Computed values

1. reaction AlH3(N(CH3)3)* → AlH2(N(CH3)3)* + H* on Al/Cu-terminated θ-CuAl2(101): RPBE//rev-vdW-DF2 (remark: a bond is so stretched that an adsorbate may be little more than its pieces; the path may not begin at the reactant's pose; it probably has a faster way to split) activation energy (E_a) relative to the adsorbed reactant state 0.21 eV
2. SrTiO3 in the cubic Pm-3m structure with 6.25% of the Ti atoms replaced by Hf (1.0×10²¹ cm⁻³), neutral dopants on a regular lattice, r2SCAN cell of the dopant-free crystal, SOC off: TASK on r2SCAN geometries (remark: not checked against measurements; forms that distort the whole host were lower) doping-induced shift of the lowest level of the split conduction band edge 0.044 eV, CB-edge spectral weight in the lowest split level 82 %, conduction band edge shift ΔE_c on doping (second-lowest split level) 0.258 eV, spectral weight of the second-lowest CBM-derived level 16 %
3. single Si adatom on the Nb(100) surface: PBEsol (remark: the same calculation in r2SCAN+rVV10 missed its lab check on barriers) adatom migration barrier for hopping in the most favorable direction 1.845 eV, activation energy for adatom exchange with a surface atom 1.864 eV
4. NV (P-6m2), vacancy-assisted Cd migration, on the N sublattice, in a pair with one N vacancy: PBEsol on r2SCAN geometries (remark: not checked against measurements; a structure wasn't relaxed in its final electronic state; the host rearranges differently round the pair and the lone vacancy) solute–vacancy binding enthalpy at 0 K (positive when the pair is bound) 1.20 eV
5. gas-phase oxidative-addition pathway from W(CO)5 + HBr to WHBr(CO)5: ωB97M-V//ωB97X-D3(BJ) quantum tunnelling correction factor at 100 °C from the Eckart model for the highest transition state 1, quantum tunnelling correction factor at 200 °C from the Eckart model for the highest transition state 1, quantum tunnelling correction factor at 300 °C from the Eckart model for the highest transition state 1, quantum tunnelling correction factor at 400 °C from the Eckart model for the highest transition state 1
6. hydroxylated monoclinic ZrO2(-111) with 2.3 terminal OH, 2.3 bridging OH and 2.3 H2O per nm², reaction O-H* + SiH2(NEt2)2 → O-SiH2(NEt2)* + HNEt2 (first ligand exchange), in-plane supercell area 1.33 nm²: r2SCAN+rVV10 zero-point correction to E_ads before reaction 0.01 eV, ZPE(separated products) − ZPE(separated reactants) 0.02 eV
7. elementary reaction TiBr4(ads) + SiH3(ads) → TiBr3(ads) + SiH3Br(ads) on the Si/Ti-terminated (131) surface of C54-TiSi2 in the a < b < c setting: RPBE//rev-vdW-DF2 (remark: a lower path, on which other bonds change too, may exist) transition-state energy relative to the separately adsorbed reactants 0.96 eV
8. HCOOH* → CHOH* + O* on Ir(211) with 1.6 hfac ligands per nm² preadsorbed, 1.82 nm² cell, hfac: hexafluoroacetylacetonate: RPBE//rev-vdW-DF2 (remark: the clean surface's cell may differ in width) change in transition-state energy from the clean surface, with both energies relative to the gas -0.03 eV
9. gaseous SiF2(NH2)2, name: diaminodifluorosilane: binary-encounter-Bethe (BEB) theory on G0W0 levels//ωB97X-D3(BJ) (remark: this method missed its lab check) peak electron-impact TICS 9.93 Å²
10. non-crystalline In-Ga oxide of metal composition In:Ga = 1:2, O atom (neighbours Ga at 1.82 Å (which has 4 O), Ga at 1.89 Å (5 O), Ga at 1.99 Å (5 O); 2.56 Å from the defect) at interstitial H (charge -1; as H on metal; nearest metals Ga at 1.5 Å, Ga at 2.5 Å, Ga at 3.0 Å, Ga at 3.1 Å and Ga at 3.3 Å): LAK on r2SCAN geometries (remark: such values missed their lab check; a learned potential made the glass; usually not the lowest form at this charge) C_Q(¹⁷O) 4.07 MHz, η_Q 0.32
11. amorphous Si3N4 with 4.3 F and 4.3 NH per nm², etch step (*N)SiF3 + Cl(g) → *N• + SiClF3(g) (Cl• breaking the last Si-N back bond, from the Si side; once the site has reacted with 2 HF), site with one Si atom initially bonded to three F (1.57, 1.58, 1.58 Å) and one N (1.67 Å), 1.16 nm² surface cell: rev-vdW-DF2//r2SCAN+rVV10 (remark: not checked against measurements; its edge-sharing tetrahedra may be unusually reactive; one patch of a glass that a learned potential made; one site of one small amorphous model; the product is barely a minimum; the surface is metastable, as it has a lower form) ΔE_des of the gaseous product 0.38 eV
12. non-crystalline Ga-Zn oxide of metal composition Ga:Zn = 1:1, O atom (neighbours Ga at 1.84 Å (which has 4 O), Zn at 1.89 Å (4 O), Zn at 2.07 Å (4 O)), defect-free, melt-quenched sample 7, broadened by 1 eV, energy scale aligned to the experimental peak of ZnO: r2SCAN with a full core hole (remark: not checked against measurements; a learned potential made the glass) cross section at the 1st of 4 maxima in the O K-edge NEXAFS spectrum 1.02 Mb, σ_abs at O K-edge peak 2 of 4 1.05 Mb, O K-edge XAS peak height (absolute cross section, 3rd of 4 peaks) 0.78 Mb, O K-edge XAS peak cross-section (peak 4 of 4) 0.38 Mb
13. HfZrO4 (Pc), La on Zr's site next to Y on Hf's site, polar orthorhombic phase, Hf and Zr in alternate (001) planes, charge 0, atom: O with 1 Hf at 2.06 Å, 1 Zr at 2.15 Å, 1 La at 2.27 Å and 1 Y at 2.29 Å, 2.3 Å from the defect: r2SCAN ΔSCF (remark: such values missed their lab check) ΔE_B(O 1s) relative to the same site in the perfect lattice -0.38 eV, O 1s BE shift referenced to the mean over O sites in the pristine host -0.16 eV, initial-state component of the oxygen 1s XPS chemical shift, referenced to the same crystallographic site in the defect-free host -0.43 eV, screening contribution to the O 1s binding-energy shift with respect to the corresponding site in the pristine crystal 0.05 eV
14. clean Cu2O(111), surface Cu atom (bonded to O, and to N of the adsorbate; 0.3 Å below the adsorbate-free surface's top heavy atom) beside reacted SiH2(NHtBu)2 (split into C8H21N2Si (on Cu and O) and OH (with O from the slab, with no bond to the surface)), surface concentration Γ = 0.81 nm⁻²: r2SCAN ΔSCF on r2SCAN+rVV10 geometries (remark: its lab check passed, but had no case like this; another termination may be more stable; the surface is metastable, as it has a lower form; includes a rearrangement of the slab; its calibration, in a metal, may not carry over; other products may be lower; less sure for a transition metal in a compound) binding energy E_b of the copper 2p3/2 level with respect to the vacuum level of the surface without adsorbates (calibrated to one measured line) 937.66 eV
15. α-Al2O3(0001) slab with a fluorinated surface holding 15.3 F per nm², ligand transfer F* + AlCl2(CH3) → Cl* + AlFCl(CH3), which hands Cl to a top Al atom (originally bonded to 3 O and 3 F), 1.37 nm² slab cell: HSE06-D3(BJ)//r2SCAN+rVV10 (remark: not checked against measurements) pre-reaction adsorption energy, negative for a bound state -0.51 eV, reaction energy with the surface in its lowest-energy configuration found, separated reactants to separated products 0.78 eV
16. sinoite (N2OSi2), F substitutional on O paired with a F substitutional on O (F_O–F_O), charge -1, spin 1/2, about Cs symmetry, nucleus: Si with 3 N at 1.74 to 1.77 Å, 2.94 Å from the atom with the most spin, mean of 2 alike: r2SCAN on HSE06 geometries (remark: this charge is never the stable one) spin density integrated over the atom's Voronoi cell 0.024 electrons
17. GaN (P63mc), N PKA, 192-atom wurtzite supercell at 0 K, primary knock-on atom bound to 4 Ga, impulse approx. 3° from [000-1] and 3° from aiming at a bonded neighbour, launch line offset 0.1 Å from the Ga atom 1.9 Å ahead: r2SCAN molecular dynamics peak displacement of the struck atom (35.7 eV recoil) 1.88 Å, peak displacement of the struck atom (42.8 eV recoil) 1.94 Å, peak displacement of the struck atom (51.4 eV recoil) 3.06 Å, peak displacement of the struck atom (61.6 eV recoil) 3.23 Å
18. non-crystalline In–Ga–Zn oxide with [In]:[Ga]:[Zn] = 2:1:1, O atom (neighbours In at 2.07 Å (which has 4 O), In at 2.16 Å (5 O), In at 2.20 Å (5 O), In at 2.30 Å (4 O); 2.46 Å from the defect) at an O vacancy holding two H (charge 0; as two H on metals; the missing O was bonded to 3 In; nearest metals In at 1.9 Å, In at 2.1 Å, In at 2.3 Å, In at 3.1 Å and Ga at 3.4 Å): LAK on r2SCAN geometries (remark: such values missed their lab check; a learned potential made the glass) C_Q(¹⁷O) -1.51 MHz, η_Q 0.86
19. GaSb (F-43m) with Sn on 3.12% of the Sb sites (5.5×10²⁰ cm⁻³), periodic array of neutral dopants, at the undoped r2SCAN+rVV10 lattice, no spin-orbit coupling: TASK on r2SCAN geometries (remark: not checked against measurements) number of free holes per dopant atom 1
20. non-crystalline In-Zn oxide of metal composition In:Zn = 1:5, O atom (neighbours Zn at 2.08 Å (which has 4 O), In at 2.08 Å (5 O), In at 2.15 Å (4 O), In at 2.25 Å (5 O); 3.57 Å from the defect) at an O vacancy holding one H (charge 0; as H on metal; the missing O was bonded to 1 In and 3 Zn; nearest metals Zn at 1.9 Å, Zn at 2.2 Å, Zn at 2.2 Å, In at 2.7 Å and Zn at 3.1 Å): r2SCAN (remark: a learned potential made the glass; it may ionize in a larger cell; this form is never the stable one in HSE06) s-like net spin within the atom's PAW radius 0.006 electrons, p component of the local spin magnetization in the PAW sphere 0.058 electrons
21. zinc-blende GeSi (F-43m), In on Ge's site, ordered model, charge -1: PBEsol (partly with r2SCAN force constants) + T-matrix (remark: not checked against measurements; the real, disordered material conducts heat much less well) frequency of the lowest phonon-scattering resonance, sharp or broad, determined from scattering phase shifts 2.1 THz
22. a shorted capacitor of polar (Pca21) ZrO2 (001) between Mo(110) electrodes, 8 cation planes thick, bcc Mo strained to fit the film, abrupt single-domain model, polarization counted from cubic fluorite, with 1 O removed for each outermost cation at its top interface, polarized away from the top interface: r2SCAN+rVV10 (remark: not checked against measurements) ΔΦ_Bn (top interface, vs. stoichiometric interface) -0.21 eV
23. clean MgO(100) surface, ordered monolayer of the carboxylic acid C7H6O2 (R-COOH → RCOO* + H*, R = phenyl, H* on a surface anion), 2-molecule cell, 3.79 molecules/nm²: BEEF-vdW on rev-vdW-DF2 geometries (remark: this kind of calculation missed its lab check; such changes were mostly too negative) coating-induced vacuum level shift without band bending 0.42 eV
24. La substituting for Hf paired with an O vacancy at the 180° domain wall on (100) in polar orthorhombic (Pca2₁) HfO2, tetragonal pattern reversed, polar layers in register, charge +1, defect at (0, 0, 0) and (-0.25, -0.25, 0.25) in the non-polar parent cell, 3-fold O site, one defect per 51 Å² of wall, wall moving with O crossing the cation plane: r2SCAN+rVV10 (remark: not checked against measurements; the wall slides freely from some places; a well on the path isn't counted; uncorrected for its images' field, which can attract the wall) overall migration barrier of the domain wall past the defect in the easier direction 1.171 eV, highest overall energy barrier for domain-wall motion past the defect in the harder direction 1.303 eV
25. [Sb(H3SiO4)2(OH)(H2O)] in water, seesaw, singlet, ligand bound by 2 O, protonated at O ×6; ligand, in any protonation state: silicate: B3LYP-D4/C-PCM with no outer waters shortest antimony–ligand oxygen bond distance 2.020 Å, longest bond length from Sb to the ligand's O 2.047 Å, Sb–O(hydroxide) bond distance 2.034 Å, length of the Sb–O(aqua) bond 2.630 Å
26. non-crystalline In–Ga–Zn oxide with [In]:[Ga]:[Zn] = 3:2:1, O atom (neighbours Ga at 1.92 Å (which has 4 O), Ga at 1.96 Å (4 O), Ga at 1.97 Å (4 O), In at 2.45 Å (6 O); 2.22 Å from the defect) at an O vacancy (charge +2; the missing O was bonded to 1 In and 2 Ga; nearest metals Ga at 1.9 Å, Ga at 2.1 Å, In at 2.1 Å, In at 3.3 Å and Ga at 3.5 Å): LAK with a full core hole on r2SCAN geometries (remark: such values missed their lab check; a learned potential made the glass; includes a lasting rearrangement of the glass) O K-edge absorption onset shift relative to the same atom without the defect 0.43 eV, O K-edge XAS centroid shift vs. the same atom in the defect-free structure 0.00 eV
27. CoCp2/SiCl4/H2 thermal ALD of CoSi on Co/Si-terminated CoSi(100), doses: 10 Pa for 2 s then 100 Pa for 10 s then 100 Pa for 10 s, with 5 s purges: a mean-field microkinetic model on rev-vdW-DF2 (worse than guessing on published processes) (remark: this model missed its lab check; growth from the precursor alone may be false; the model has no sink for the precursor's carbon, so any that stays limits growth; no growth of CoSi; that may be false, as this functional puts deposition too far uphill) net Co atom uptake per ALD cycle at 100 °C 0.00 atoms/nm², net Si atom uptake per ALD cycle at 100 °C 0.00 atoms/nm², net Co atom uptake per ALD cycle at 200 °C 0.00 atoms/nm², net Si atom uptake per ALD cycle at 200 °C 0.00 atoms/nm²
28. CH2CN* dissociation into CH2* and CN* on the Hf/N-terminated HfN(100) surface: rev-vdW-DF2 r‡(C–C), breaking bond 1.92 Å, magnitude of the imaginary frequency at the transition state in the rigid-slab approximation 359 1/cm, transition-state net Bader charge of the adsorbate -1.57 e, ZPE correction to E_a,fwd -0.09 eV
29. clean TiO2-terminated (001) surface of tetragonal SrTiO3, etch step *TiF3 + HF(g) → *TiF3-F + H (on 1 O), where F is shared with Ti, Sr and Sr (HF splitting its H-F bond; once the site has reacted with 3 HF), 1.21 nm² slab cell: RPBE//r2SCAN+rVV10 (remark: not checked against measurements; the product isn't quite the equation's) E_a,rev (from an intermediate) 1.03 eV
30. cubic SrTiO3 (Pm-3m) with Y on 6.25% of the Sr sites (1.0×10²¹ cm⁻³), periodic array of neutral dopants, at the undoped r2SCAN lattice, no spin-orbit coupling: r2SCAN (remark: not checked against measurements; forms that distort the whole host were lower) Fermi level position with respect to the conduction band edge (E_F − E_c) 0.154 eV
31. intermediate in the gas-phase formation of WO(CH3)Cl3 and In(CH3)2Cl from WOCl4 and In(CH3)3 via ligand exchange, spin multiplicity 1, containing both the breaking and the forming bonds: PBE0-D3(BJ)//ωB97X-D3(BJ) (remark: not checked against measurements) enthalpy relative to the separated reactants at 298 K -17.6 kJ mol⁻¹
32. ferroelectric orthorhombic HfO2, N substitutional on O paired with a N substitutional on O (N_O–N_O), charge +1, at a 3-fold site of O, C1 symmetry, atom: one of the defect's two N, with 1 N, 2 Hf and 1 O as neighbours: r2SCAN Einstein frequency along the stiffest axis (all other atoms fixed) 819 1/cm, Einstein wavenumber along the intermediate principal axis (all other atoms fixed) 681 1/cm, Einstein-oscillator wavenumber ν̃_E for one atom vibrating along its axis of smallest force constant in an otherwise rigid lattice 351 1/cm